[r2SCAN+rVV10] Sn2MgNa2S6 (space group C2/m): bulk modulus B0 = 43 GPa
[r2SCAN+U] CuZnW2O8 (space group P1): calculated Kane energy at the minimum direct band gap = 0.01 eV, calculated energy of the absorption threshold above the fundamental gap = 0.12 eV, optical anisotropy Δn (589 nm) = 0.489, index of refraction at 589 nm = 2.62
[r2SCAN+rVV10] ordered In0.75Ga0.25Sb (space group P-43m): phononic thermal conductivity κph parallel to the crystallographic a axis at room temperature from the BTE at the r2SCAN level = 11.83 W/(m K), BTE-calculated b-direction phonon thermal conductivity κph at room temperature in r2SCAN = 11.83 W/(m K), c-axis κ_lat at room temperature from first-principles Boltzmann transport (r²SCAN) = 11.83 W/(m K), phonon mean free path at 50% cumulative lattice thermal conductivity at room temperature (BTE, r2SCAN) = 187.9 nm, lattice contribution to the thermal conductivity at room temperature (directional average, single isotope per element, r2SCAN + BTE) = 11.89 W/(m K), Γ_4ph/Γ_total of heat-carrying phonons at room temperature (r2SCAN, BTE) = 19.7 %
[r²SCAN] RbGe (space group I41/acd): bulk modulus B0 = 16 GPa